{"formula": "YAsO", "sg": "Imm2", "case": "(100) surface, 9.8 Å film", "xc": "r2SCAN meta-GGA", "remark": "doubtful: the cell's symmetry or starting geometry may have kept it from a lower structure", "surface energy γ [J/m²]": 1.01}
{"formula": "Br₅Cs₂MoO", "sg": "I4mm", "case": "(100) face, thickness t = 11.2 Å", "xc": "DFT (PBEsol)", "electron affinity [eV]": 4.89}
{"formula": "C15 Laves phase TaV₂", "case": "vanadium-site Sb (Sb_V), 1 of 16 replaced", "xc": "r2SCAN meta-GGA", "energy of substitution [eV]": -0.75}
{"formula": "O₂Sc", "sg": "C2/m", "case": "O-site P (PO) (next to 4 Sc), 1 of 16 replaced", "xc": "r2SCAN+D3(BJ)-ATM", "net spin magnetisation per cell [Bohr magnetons]": 1, "max. atomic spin moment ms [Bohr magnetons]": 0.168}